Calculated properties

compound  system  functional  remark  log10 k (s⁻¹) for barrier crossing from the adsorbed state, 100 °C  log10 k (s⁻¹) for barrier crossing from the adsorbed state, 200 °C  log10 k (s⁻¹) for barrier crossing from the adsorbed state, 300 °C  log10 k (s⁻¹) for barrier crossing from the adsorbed state, 400 °C
hydroxyl-terminated β-Ga2O3(010), 5.8 terminal OH and 5.8 bridging OH per nm²  reaction O-H* + ZrCl4 → O-ZrCl3* + HCl (first ligand exchange), 1.37 nm² simulation cell  transition-state theory on r²SCAN+rVV10  this method missed its lab check on barriers; other bonds change too; the products lie above the transition state  2.1  4.3  5.7  6.7